First-principles data

rev-vdW-DF2 run on α-cristobalite SiO2(101) slab bearing 4.9 single silanols (≡Si-OH) per square nanometer of surface, band of the O-H stretch of hydrogen-bonded OH bonded to Si and Ta (one mode per cell) at the reacting site before the step Ta-O-H* + HfCl4 → Ta-O-HfCl3* + HCl (earlier: TaCl5 binds at O-H and loses Cl as HCl, then H2O replaces the grafted group's Cl with OH, releasing HCl (four times)), 1.6 nm² cell finished: bond length averaged over the stretching bonds = 0.981 Å